DFT results

r²SCAN gives an extra Sr atom in organosilicate glass (SiCOH) with one methyl group to each Si (charge +2, mean over cells) (remark: not checked against measurements; the glass is a bond-switching model; a saddle is unconfirmed) a diffusion barrier for 10 Å of travel starting at the global-minimum site of 1.57 eV.
LAK on r2SCAN geometries predicts that an O atom (bonded to 3 In; 2.90 Å from the defect) at an O vacancy (charge +2; the missing O was bonded to 3 In; nearest metals In at 2.3 Å, In at 2.5 Å, In at 3.0 Å, In at 3.2 Å and In at 3.5 Å) in In-Ga-Zn oxide (amorphous, 10:1:1 metal atomic ratio) (remark: such values missed their lab check; a learned potential made the glass; the sign means little, as η is near 1) has a C_Q (e²qQ/h) of ¹⁷O of 4.32 MHz.
optB88-vdW//rev-vdW-DF2 predicts that Ir(CH2CHCH2)(CO)3* on Si-terminated IrSi(011) (setting with b < a < c) (remark: the same calculation in rev-vdW-DF2 missed its lab check on binding energies) has a ΔG_ads (harmonic approximation, 200 °C, 10 Pa) of -1.17 eV, a ΔG_ads (harmonic approximation, 300 °C, 10 Pa) of -0.83 eV and a ΔG_ads (harmonic approximation, 400 °C, 10 Pa) of -0.50 eV.
detailed balance with unit sticking on rev-vdW-DF2 predicts that CH3CHCH2 adsorbed on Co(0001) (remark: this method missed its lab check on binding energies) has a log10(kd/s⁻¹) for desorption at 200 °C of 5.5, a log10(kd/s⁻¹) for desorption at 300 °C of 7.6 and a log10(kd/s⁻¹) for desorption at 400 °C of 9.0.
B2GP-PLYP-D3(BJ)//ωB97X-D3(BJ) predicts that the loss of I⁻ from SiHBrI on gas-phase electron attachment to leave neutral SiHBr (remark: not checked against measurements) has a thermochemical reaction threshold ΔE(0 K) of -0.95 eV.
r²SCAN gives Ca1 Pb1 Pd1 (space group Pnma, No. 62) (r2SCAN structure, axes b < a < c) a Sharvin conductance per unit area through the (001) plane of 0.389 ×10¹⁵ S/m², a Sharvin conductance per unit area through the (100) plane of 0.311 ×10¹⁵ S/m², a Sharvin conductance per unit area through the (010) plane of 0.377 ×10¹⁵ S/m², a Sharvin conductance per unit area through the (110) plane of 0.360 ×10¹⁵ S/m², a Sharvin conductance per unit area through the (101) plane of 0.371 ×10¹⁵ S/m² and a Sharvin conductance per unit area through the (011) plane of 0.396 ×10¹⁵ S/m².
LAK on r2SCAN geometries predicts that an O atom (bonded to 2 Ga and 1 Zn; to 1 Ga and 2 Zn without the defect; 1.85 Å from the defect) at an O vacancy (charge 0; the missing O was bonded to 2 Ga and 1 Zn; nearest metals Ga at 1.4 Å, Zn at 1.8 Å, Ga at 2.1 Å, Ga at 3.3 Å and Zn at 3.3 Å) in Ga-Zn-O in the amorphous phase (Ga:Zn at. ratio 1:1) (remark: such values missed their lab check; a learned potential made the glass) has a C_Q (e²qQ/h) of ¹⁷O of 3.72 MHz.
r2SCAN on r2SCAN+rVV10 geometries gives a free-standing (001) film of 2 cation layers cut from tetragonal (P42/nmc) HfO2 (indexed on a 3.6 × 3.6 × 5.2 Å cell, with 2 H2O taken up on each face per 25 Å² cell) (remark: the same calculation in r2SCAN+rVV10 missed its lab check; the film left that phase as it relaxed, and what it became depends on the search; the bare film was held to its symmetry) a ΔE_ads per H2O vs. the bare slab (exothermic if negative) of -1.267 eV.
r2SCAN+rVV10 predicts that the etch step (*Si)Ge(OH)3 + HF(g) → *SiH + GeF(OH)3(g) (HF breaking the last Ge-Si back bond) on (111)-oriented silicon in which every top surface atom carries one H atom (1.15 nm² cell) has a newly formed Si–H bond distance in the product state of 1.50 Å.
harmonic transition-state theory on RPBE//rev-vdW-DF2 gives cyclo[C(CCH)CCCHCH]_ad → CHCC(C)CHCHC_ad on the (211) surface of Ir a log10 of the forward rate constant in s⁻¹ at 200 °C of 3.4, a log10 of the forward rate constant in s⁻¹ at 300 °C of 5.1, a log10 of the forward rate constant in s⁻¹ at 400 °C of 6.3 and a 300 °C reverse rate constant, log10(k/s⁻¹) of 1.6.
transition-state theory on optB88-vdW//r2SCAN+rVV10 predicts that the reaction Hf(MeCp)2Me(OMe) → Hf(MeCp)2(OMe)* + Me* (Hf(MeCp)2Me(OMe) = methoxo(methyl)bis(methylcyclopentadienyl)hafnium) on bare Mo(110) slab (1.12 nm² cell, gas at 10 Pa) (remark: r2SCAN+rVV10 missed its lab check on sticking probabilities; with estimated vibrations) has a log10 of the reverse rate constant in s⁻¹ at 250 °C of -3.0 and a decadic logarithm of the reaction probability per incident molecule at 250 °C of 0.0.
RPBE on rescaled r2SCAN geometries gives the He interstitial (He(i)) in copper (Cu) (space group Fm-3m, No. 225) (under 1 bar of He, if no compound forms) (remark: not checked against measurements) a common logarithm of the equilibrium He-to-host atom ratio in solid solution at 100 °C of -60.5, a common logarithm of the equilibrium He-to-host atom ratio in solid solution at 400 °C of -36.0 and a common logarithm of the equilibrium He-to-host atom ratio in solid solution at 800 °C of -24.7.
ωB97M-V//ωB97X-D3(BJ) gives the gas-phase ion-pair formation e⁻ + BCl2(OSiMe3) → BCl(OSiMe3)⁺ + Cl⁻ + e⁻ (remark: not checked against measurements) a thermochemical reaction threshold ΔE(0 K) of 7.42 eV.
rev-vdW-DF2//r2SCAN+rVV10 predicts that the removal of one surface atom as GeO(g) on Si0.5Ge0.5(100)-(2×1), with one Cl on each dimer atom, after adsorbing 13.1 O per nm² (1.23 nm² cell) (remark: not checked against measurements; a rebuilt layer, which a real surface needn't reach; an upper bound; one random arrangement of the alloy) has an E_rem, lowest value among the sites found, any ligands sourced from the surface of 4.07 eV.
scalar-relativistic CCSD(T) gives the Cl + Cu system (two neutral atoms in free space) (lowest electronic state found, relative to the separate atoms) (remark: not checked against measurements) an interatomic potential at 1.8 Å of -3.021 eV.
DD-r2SCAN predicts that Re on Si's site in α-quartz SiO2 (space group P3221) (net spin 1 μB at charge 0 and 2 μB at charge -1, in a metastable form at charge -1) has a generalised configuration coordinate offset ΔQ between the 0 and -1 charge states of 3.18 amu^½ Å and a maximum ionic displacement between the 0 and -1 charge states of 0.35 Å.
rev-vdW-DF2 predicts that SiOC(CH3)(CHC(CH3)(O)) on the (111) surface of platinum (remark: some starts fell apart, so it may be short-lived) has a shortest adsorbate-to-substrate O–Pt bond distance of 2.19 Å, a shortest adsorbate-to-substrate C–Pt bond distance of 2.12 Å, a shortest adsorbate-to-substrate Si–Pt bond distance of 2.26 Å, a longest C-C bond length in the adsorbate of 1.52 Å, a maximum C-O bond length within the adsorbate of 1.46 Å and a length of the O–Si bond in the adsorbed state of 1.66 Å.
transition-state theory with Eckart tunneling on ωB97M-V//ωB97X-D3(BJ) predicts that the silylation channel of the gas-phase RhCl(CO)2 + Si2H6 reaction leading to Rh(SiH3)(CO)2 + SiH3Cl (remark: not checked against measurements; in ωB97M-V at 300 °C it's limited by collisions, so only an upper bound; overstated, as the saddle lies below the reactants) has a log10 P_rxn (per collision, T = 100 °C, high-pressure limit) of 0.0, a log10 P_rxn (per collision, T = 200 °C, high-pressure limit) of 0.0, a log10 P_rxn (per collision, T = 300 °C, high-pressure limit) of 0.0 and a log10 P_rxn (per collision, T = 400 °C, high-pressure limit) of 0.0.
r2SCAN+rVV10 gives the reaction O-H* + RuO4 → O-RuO3(OH)* on amorphous TiO2 with 4.1 OH per nm² (1.46 nm² cell) (remark: one patch of a glass that a learned potential made) a H–O separation at the saddle point for the bond that forms of 1.17 Å, a Ru–O separation at the saddle point for the bond that forms of 2.15 Å, an O–H separation at the saddle point for the bond that breaks of 1.25 Å, a TS imaginary frequency (lower bound) of 1297 cm⁻¹ and a ZPE(TS) − ZPE(separated reactants) of -0.05 eV.
transition-state theory on optB88-vdW//r2SCAN+rVV10 predicts that the reaction Mo(PhEt)2 → Mo(PhEt)* + PhEt* (Mo(PhEt)2 = bis(ethylbenzene)molybdenum) at a full inhibitor layer of bis(dimethylamino)dimethylsilane (bound by SiMe2(NMe2)2 → SiC4H12N* + C2H6N*; 1.1 per nm²), less one molecule per cell, on clean TiN (100) facet (1.78 nm² cell, gas at 10 Pa) (remark: not checked against measurements; a by-product's leaving isn't counted; a structure isn't fully relaxed; from a constrained structure, not a true saddle; with estimated vibrations) has a base-10 logarithm of the per-site net rate in s⁻¹ at 150 °C, assuming no competing reactions of 4.2, a base-10 logarithm of the per-site net rate in s⁻¹ at 250 °C, assuming no competing reactions of 4.1 and a base-10 logarithm of the per-site net rate in s⁻¹ at 350 °C, assuming no competing reactions of 4.1.
DD-r2SCAN gives Nb at a substitutional site (NbC) in carbon (C) (space group Fd-3m, No. 227) (in its lowest form at each charge) a lowest eigenvalue of the elastic dipole tensor in charge state 0 (positive for lattice expansion) of 41.5 eV, a median of the three elastic dipole tensor eigenvalues for the defect with charge 0 (positive when the crystal tends to expand) of 41.5 eV and a largest principal value of the elastic dipole tensor in charge state 0 (positive for lattice expansion) of 51.4 eV.
rev-vdW-DF2 predicts that SiH4 adsorbed on the silicon-terminated (112) face of tetragonal MoSi2 already carrying 16.9 silicon adatoms per square nanometer (1.24 nm² cell) (remark: this method missed its lab check on clean surfaces; the surface itself rearranges; the layer rearranges into a lower form than its reference; the layer has a lower arrangement that the search missed) has a ΔE_ads (negative for stable adsorption) of -0.28 eV and a change in E_ads with respect to the pristine surface (positive = less strongly bound) of -0.06 eV.
HSE gives interstitial Fe in β-Si3N4 (space group P63/m) (net spin 3 μB at charge -1 and 2 μB at charge -2, in a metastable form at charge -2) (remark: such barriers missed their lab check, and real ones can be far lower) a classical barrier for electron capture at charge state -1 (configuration-coordinate diagram) of 0.00 eV and a ΔEb for e⁻ capture (Marcus), initial charge state -1 of 0.01 eV.
rev-vdW-DF2 predicts that Al(C2H5)(EtCp) adsorbed on Al/Ni-terminated NiAl(110) has a q_ads (Bader) of 0.32 e, a change in work function due to adsorption of one adsorbate per 1.64 nm² of -0.45 eV and an ω_max of the adsorbate (harmonic) of 3119 cm⁻¹.